DFT results

HSE06 hybrid DFT predicts that a Ti atom occupying a Zr lattice site (Ti<sub>Zr</sub>) (next to 4 Hf, 4 Zn and 4 Zr) in Zn<sub>3</sub>Zr<sub>4</sub>Hf [P4/mmm, tetragonal] (1/16 substitution) has a density of states within about 0.4 eV of the Fermi level of 0.581 states/eV per atom.
SCAN+rVV10 gives a Sb atom occupying a P lattice site (Sb<sub>P</sub>) (site 1 of 4) in Ga<sub>7</sub>N<sub>2</sub>P<sub>4</sub>As [Cm, monoclinic] (1/12 substitution) a calculated gap between filled and empty levels of 0.000 eV.
SG4 predicts that Sc3Rh [Pnma] (remark: doubtful: it includes the strain energy of another functional's geometry) has an energy of formation of -0.49 eV/atom.
DFT (PBEsol) gives the (10-10) GaPd<sub>2</sub>Sr surface [P6<sub>3</sub>/mmc, hexagonal] (film thickness 7.5 Å) (remark: doubtful) a density of states within about 0.2 eV of the Fermi level of 0.316 states/eV per atom.